First-principles data

La5Ir2Zn5 (C2/m), (100) surface, 11.5 Å film; r²SCAN+D3(BJ)-ATM; average DOS within approximately ±0.2 eV of the Fermi level: 0.839 states/eV per atom
Ti3Se (010) (No. 63), film thickness 9.4 Å; GGA-PBEsol; average DOS within approximately ±0.2 eV of the Fermi level: 1.174 states/eV per atom
Al2CuNi2Ti (010) (No. 38), film thickness 8.5 Å; r²SCAN+rVV10; average DOS within approximately ±0.2 eV of the Fermi level: 0.600 states/eV per atom
HfV2WN2 (P4mm), (110) surface, 8.7 Å film; r²SCAN; average DOS within approximately ±0.2 eV of the Fermi level: 0.634 states/eV per atom
BaRu2Ge2 (Fddd), (010) surface, 13.1 Å film; r²SCAN; average DOS within approximately ±0.2 eV of the Fermi level: 0.567 states/eV per atom
Mo2MgSi2 (100) (No. 127), film thickness 13.2 Å; HSEsol; average DOS within approximately ±0.2 eV of the Fermi level: 0.376 states/eV per atom
AgCo4Se8 (001) (No. 216), film thickness 14.9 Å; HSE12; average DOS within approximately ±0.2 eV of the Fermi level: 0.260 states/eV per atom
SnGa5Ti4 (110) (No. 83), film thickness 4.5 Å; HSEsol; average DOS within approximately ±0.2 eV of the Fermi level: 0.631 states/eV per atom
InSrN, (100)-cut slab, film thickness ~10 Å, plane indexed on the ordered lattice; GGA-PBEsol; average DOS within approximately ±0.2 eV of the Fermi level: 0.259 states/eV per atom
InNiCoSb (001) (No. 4), film thickness 15.3 Å; HSE; average DOS within approximately ±0.2 eV of the Fermi level: 0.298 states/eV per atom
ordered NbW0.8Mo0.2 (110) (No. 123), film thickness 4.5 Å; r²SCAN (remark: doubtful); average DOS within approximately ±0.2 eV of the Fermi level: 1.457 states/eV per atom
ordered Hf0.6Ti0.4N (No. 139); GGA-PBEsol; average DOS within approximately ±0.2 eV of the Fermi level: 0.388 states/eV per atom
ZnMgSr (No. 129); N12; average DOS within approximately ±0.2 eV of the Fermi level: 0.686 states/eV per atom
ordered TiIn0.5Al0.5 (No. 123); r²SCAN; average DOS within approximately ±0.2 eV of the Fermi level: 0.747 states/eV per atom; average Fermi velocity: 3.385 10⁵ m/s
Nb2TaTiN4 (110) (No. 99), film thickness 4.3 Å; r²SCAN+D3(BJ)-ATM; average DOS within approximately ±0.2 eV of the Fermi level: 0.595 states/eV per atom
ZrTiPd2, (110) film, about 13 Å thick (on the ordered crystal's own axes); HISS; average DOS within approximately ±0.2 eV of the Fermi level: 0.675 states/eV per atom